DFT results

Compound, Symmetry, Case, Theory, Remark, Result
Cs3RbPd2H8, P-4, -, SCAN, doubtful, reciprocal of the direction-averaged inverse hole effective mass 8.615 m_e
Zn₄Sn₃SiP₈, C2, -, HSE06, -, reciprocal of the direction-averaged inverse hole effective mass 0.237 m_e; mixing enthalpy with respect to I4̄2d ZnSnP₂ and I4̄2d ZnSiP₂ 13.7 meV per atom
CsRbCaH₄, Cmcm, -, AK13, -, reciprocal of the direction-averaged inverse hole effective mass 2.924 m_e
Cs4Na2Li2TeSe3, Fmm2, -, PBEsol, -, reciprocal of the direction-averaged inverse hole effective mass 0.912 m_e; shear modulus (VRH average) 9.43 GPa; Hill-averaged Young's modulus 24.31 GPa; maximum phonon frequency at Γ (simulation cell) 285.4 cm^-1; mixing enthalpy with respect to P4̄m2 Cs₂NaLiTe₂ and P4̄m2 Cs₂NaLiSe₂ 8.581 meV per atom; ν_VRH 0.289
BaHfAsPO₈, Cm, -, HSE06, doubtful, reciprocal of the direction-averaged inverse hole effective mass 3.869 m_e
In2Al2GaP3S3, Pmm2, -, TASK, -, reciprocal of the direction-averaged inverse hole effective mass 1.288 m_e
NaBTiO₄, I4̄, -, r2SCAN+D3(BJ)-ATM, doubtful, reciprocal of the direction-averaged inverse hole effective mass 3.707 m_e
SrScAgSeTe₂, Cmcm, -, r²SCAN, -, reciprocal of the direction-averaged inverse hole effective mass 0.322 m_e
SrBi₂O₄, R3̄m, "freestanding sheet, 2L", rev-vdW-DF2, -, reciprocal of the direction-averaged inverse hole effective mass 0.736 m_e
MgHgZn₂S₄, R3m, -, rMS-RPBEl, -, reciprocal of the direction-averaged inverse hole effective mass 0.511 m_e
Pb₄SnSTe₄, Cm, -, LDA, doubtful, reciprocal of the direction-averaged inverse hole effective mass 0.077 m_e
CsKLi₂TiSe₄, P2, -, r²SCAN, -, reciprocal of the direction-averaged inverse hole effective mass 1.008 m_e; median optical excitation energy 5.726 eV; mixing enthalpy with respect to C222 K₂Li₂TiSe₄ and C222 Cs₂Li₂TiSe₄ 3.552 meV per atom
Rb₂CdSnCl₆, R3̄, -, TASK, -, reciprocal of the direction-averaged inverse hole effective mass 0.790 m_e
MgCd₃SeSTe₂, Cm, -, LDA, -, reciprocal of the direction-averaged inverse hole effective mass 0.221 m_e
RbLiBr₂, Immm, -, r²SCAN, doubtful, reciprocal of the direction-averaged inverse hole effective mass 1.216 m_e
ScSCl, Pmmn, "sheet, 2 layers", TASK, -, reciprocal of the direction-averaged inverse hole effective mass 0.516 m_e